Within HSE, an In vacancy (VIn) in indium gallium zinc oxide [P2/m] (Ga and Zn ordered in rows, charge 0, spin 1/2, on the In site with 6 O at a mean 2.19 Å, about C1 symmetry, nucleus: Zn with 5 O at 1.92 to 2.22 Å, 2.99 Å from the atom with the most spin) (remark: the state is in doubt) is found to have a quadrupole coupling eQVzz/h of ⁶⁷Zn of 23.5 MHz, a field-gradient asymmetry η of 0.19, a net spin on the atom (in its Voronoi cell) of 0.001 electrons, a net s spin on the atom (in its PAW sphere) of -0.001 electrons, a net p spin on the atom (in its PAW sphere) of -0.001 electrons and a net d spin on the atom (in its PAW sphere) of 0.003 electrons.
Within r²SCAN on HSE06 geometries, As substituting for O (AsO) in zincite (zinc monoxide) (charge +1, spin 1, about C1 symmetry, nucleus: Zn with 3 O at 1.92 Å and 1 As at 2.47 Å, 2.47 Å from the atom with the most spin) is found to have a quadrupole coupling eQVzz/h of ⁶⁷Zn of 46.0 MHz and a net spin on the atom (in its Voronoi cell) of 0.115 electrons.